Calculated properties

tantalum heminitride (Ta2N) (P-31m), substitutional Ir on the Ta site, Δμi ≤ 0 and vacancy E_f ≥ 0 as the only bounds on the rich limits, no limits from other compounds
functional: RPBE on r2SCAN geometries
remark: not checked against measurements
solution energy (Ta-rich, Ir from bulk Ir): 2.46 eV
solution energy (N-rich, Ir from bulk Ir): 1.28 eV

elementary step CHNH2* → CNH2* + H* on D0₂₃-type ZrAl3(110) with Al termination
functional: rev-vdW-DF2
C-H distance in the transition state (breaking bond): 1.73 Å
magnitude of the transition state's imaginary frequency (rigid slab): 841 cm-1
net Bader charge on the adsorbate in the transition state: -2.00 e
zero-point correction to the forward barrier: -0.18 eV

bare Si0.5Ge0.5(100), with buckled dimers (p(2×2)), surface Si atom (bonded to Si and 2 Ge, and to C of the adsorbate; 0.5 Å below the adsorbate-free surface's top heavy atom) beside reacted Pt(MeCp)Me3 (split into C8H13Pt (on Ge and Si) and CH3 (on Si)), coverage 0.82 per nm²
functional: HSE06 ΔSCF on r2SCAN+rVV10 geometries
remark: its lab check passed, but had no case like this; one random arrangement of the alloy; other products may be lower
core-level Si 2p3/2 binding energy (from the vacuum level of the adsorbate-free surface, calibrated to one measured line): 104.24 eV
core-level Si 2p3/2 binding-energy shift (relative to the substrate's own line): 0.01 eV

the reaction Ru(CO)5* + O* → Ru(CO)4* + CO2* on Ru(0001) precovered with 5.0 O per nm², 1.59 nm² cell
functional: RPBE//rev-vdW-DF2
remark: the barrier may be far too high, as the path may not begin at the reactant's lowest pose; the clean surface was searched harder than the layer; the clean surface's cell may differ in width; the clean surface's value is doubtful
energy of the transition state less that on the clean surface, both relative to the gas: 2.30 eV

amorphous In-Ga oxide (In:Ga = 1:5), O atom (bonded to 3 Ga at 1.84 to 1.97 Å), defect-free, quenched sample 8
functional: HSE06 on r2SCAN geometries
remark: such values missed their lab check; a learned potential made the glass
quadrupole coupling C_Q of ¹⁷O: 7.21 MHz

N2(ads) → 2 N(ads) on Rh(211) covered with 9.4 NH nm⁻², lateral cell area: 1.07 nm²
functional: harmonic transition-state theory on r2SCAN+rVV10//rev-vdW-DF2
remark: the same calculation in rev-vdW-DF2 missed its lab check on clean surfaces' barriers; the barrier may be too high, as the path starts above the reactants' lowest state; the layer rearranges into a higher form than its reference, and a lower one may exist; the slab's lower magnetic state isn't used
log10 of the forward rate constant in s⁻¹ (200 °C): -17.8
log10 of the forward rate constant in s⁻¹ (300 °C): -12.7
log10 of the forward rate constant in s⁻¹ (400 °C): -9.2
log10 of the reaction probability per collision from the gas (300 °C, if the layer doesn't block it): -25.2

gaseous BeH2, name: beryllium dihydride
functional: binary-encounter-Bethe (BEB) theory on G0W0 levels//ωB97X-D3(BJ)
remark: this method missed its lab check
peak total electron-impact ionization cross section: 2.99 Å²

bulk AlAs (F-43m) in which Zn substitutes for 6.25% of the Al (N_Zn = 1.4×10²¹ cm⁻³), periodic neutral impurities, r2SCAN lattice of the undoped host, spin-orbit coupling neglected
functional: r²SCAN
remark: not checked against measurements
shift of the valence band edge on doping (aligned at the host's cores): 0.171 eV
spectral weight kept by the valence band edge: 92 %
share of the valence band edge on Zn: 4.5 %
shift of the conduction band edge on doping (aligned at the host's cores): 0.121 eV
spectral weight kept by the conduction band edge: 99 %
share of the conduction band edge on Zn: 2.7 %

gaseous HfCl2(NH2), name: amidodichlorohafnium
functional: binary-encounter-Bethe (BEB) theory on G0W0 levels//ωB97X-D3(BJ)
remark: not checked against measurements
electron-impact ionization rate coefficient (Maxwellian electrons, kT = 2 eV): 6.9e-16 m³/s
electron-impact ionization rate coefficient (Maxwellian electrons, kT = 3 eV): 4.4e-15 m³/s
electron-impact ionization rate coefficient (Maxwellian electrons, kT = 5 eV): 2.4e-14 m³/s
electron-impact ionization rate coefficient (Maxwellian electrons, kT = 10 eV): 1.1e-13 m³/s

amorphous In2O3, O atom (bonded to 4 In; 2.66 Å from the defect) at an O vacancy with one H 2.8 Å away (charge -1; as H on metal; the missing O was bonded to 4 In; the metals nearest to the vacant site are In at 1.8 Å, In at 2.1 Å, In at 2.1 Å, In at 2.6 Å and In at 3.7 Å)
functional: LAK on r2SCAN geometries
remark: such values missed their lab check; a learned potential made the glass; it may ionize in a larger cell; metals trap two of the electrons, and in HSE06 such forms are almost never as stable as charge +1
quadrupole coupling C_Q of ¹⁷O: 2.58 MHz

SiO2/4H-SiC stack with (0001) and (000-1) interfaces, Si atom (bonded to 4 C at 1.91 to 2.01 Å; 2.8 Å from the defect's centre; 1.1 Å into the 4H-SiC from the interface at the C face (000-1) of 4H-SiC) at an O vacancy (charge 0; 0.7 Å into the amorphous SiO2 from the interface at the C face (000-1) of 4H-SiC) in a stack
functional: PBEsol ΔSCF on HSE06 geometries
remark: atoms' shifts narrowly missed their lab check; one small model of the interface; the frozen core made Si's shifts 12% too large in test molecules
core-level Si 2p binding-energy shift (relative to the same atom without the defect): 0.37 eV
initial-state part of the Si 2p shift (relative to the same atom without the defect): 0.41 eV
final-state (screening) part of the Si 2p shift (relative to the same atom without the defect): -0.04 eV

3C-SiC (F-43m), Ni on Si's site, 3C polytype, charge +1, spin 1/2, about C3v symmetry, nucleus: Si with 4 C at 1.87 to 1.91 Å, 3.08 Å from the atom with the most spin, mean of 6 alike
functional: HSE
remark: the isotropic part lacks core polarization
principal ²⁹Si hyperfine value (smallest in size): -4.50 MHz
principal ²⁹Si hyperfine value (middle in size): -4.97 MHz
principal ²⁹Si hyperfine value (largest in size): -5.65 MHz

Ge dangling bond back-bonded to two Ge and one O near the GeO2/Ge(001) interface, 0.9 Å into the Ge from interface 1, total charge 0, reaction: Ge• + HF → Ge-F + H
functional: r²SCAN
remark: one path at one site in one model; an end point may not be fully relaxed; the path dips below its end; not checked against measurements
energy of the final state relative to the neutral dangling bond alone and HF in the gas: 1.26 eV

β-Si3N4(0001) terminated with 6.0 NH2 and 6.0 NH groups per nm², reaction N-H* + SiH2Me2 → N-SiHMe2* + H2 (first ligand exchange), lateral cell size 1.50 nm²
functional: r2SCAN+rVV10
H-H distance at the transition state (a bond that the reaction forms): 1.33 Å
Si-N distance at the transition state (a bond that the reaction forms): 1.84 Å
N-H distance at the transition state (a bond that the reaction breaks): 1.12 Å
Si-H distance at the transition state (a bond that the reaction breaks): 2.13 Å
lower bound on the transition state's imaginary frequency: 614 cm-1

HfO2 with the monoclinic P21/c structure, La acceptors on 6.25% of the cation sublattice, O-site vacancies (1.56%) providing charge compensation, epitaxial constraint: polar phase (111), biaxial strain +3%, orientation of lowest energy for this phase, 1 SQS, Hf30La2O63
functional: DFT-LDA
remark: not checked against measurements
mean static permittivity (at fixed strain): 19.3
static permittivity normal to the film (at fixed strain, with its long axis at about 55° to the film's normal, its twofold axis at about 55° to the film's normal and the normal within its obtuse angle): 19.3
mean optical permittivity: 5.09
lowest principal static permittivity (at fixed strain): 16.2
middle principal static permittivity (at fixed strain): 19.9
highest principal static permittivity (at fixed strain): 21.9

MoF5* → MoF4* + F* on Mo-precovered, Si-terminated tetragonal MoSi2(112) (19.4 Mo/nm²), lateral cell area: 1.24 nm²
functional: harmonic transition-state theory on rev-vdW-DF2
remark: this method missed its lab check on clean surfaces' barriers; the surface itself rearranges; the barrier may be far too high, as the top wasn't joined to the reactant; no saddle, as the path falls straight to the products; may be too fast, as any rise to the separated fragments isn't counted; further bonds break past the saddle
log10 of the reaction probability per collision from the gas (300 °C): 0.0